## CuAl31Bi16Sb16 (#5)
r2SCAN+rVV10 results
net moment: 0.00 μB per atom

## ZrSnO4 (11-1) (#13)
r2SCAN+rVV10 results
remark: about 0.5 eV less on a face of like energy
semilocal electron affinity: 3.61 eV
semilocal ionisation energy: 7.78 eV

## ordered Mg0.25Cd0.75Te (#38)
HSE06 results
calculated least direct gap: 1.86 eV
calculated band gap with spin-orbit coupling: 1.57 eV

## La2Ni4GeSb3 (#115)
r2SCAN results
density: 8.13 g/cm³
energy above competing phases: 13 meV/atom
cohesive energy: 4.55 eV/atom
states at Fermi level: 0.49 per eV per atom

## BaSrInNbO6 (F-43m)
HSE06 with spin-orbit coupling where it matters, over all directions results
mean electron mass: 2.69 electron masses

## Y3GaC (Pm-3m)
r2SCAN+rVV10 results
bulk modulus: 86 GPa

## rock salt zirconium monoboride, spin polarisation off
r2SCAN results
density: 5.72 g/cm³
cohesive energy: 6.36 eV/atom
states at Fermi level: 0.552 per eV per atom
measured: ZrB (NaCl type, Fm-3m): density = 6.7 g/cm³ (X-ray)

## Bi2ZrO5 (#62)
r2SCAN results
density: 9.16 g/cm³
energy above competing phases: 53 meV/atom
cohesive energy: 5.21 eV/atom

## Ag2CdSiTe4 (101) (#121)
r2SCAN+rVV10 results
surface energy: 0.42 J/m²

## Dy3Se4 (#220)
r2SCAN+rVV10 results
energy of formation: -2.10 eV per atom

## ScZr4N5 (#71)
r2SCAN results
net moment: 0.00 μB per atom

## Y5MgAl3 (#193)
r2SCAN results
density: 3.94 g/cm³
energy above competing phases: 29 meV/atom
cohesive energy: 4.01 eV/atom
states at Fermi level: 0.80 per eV per atom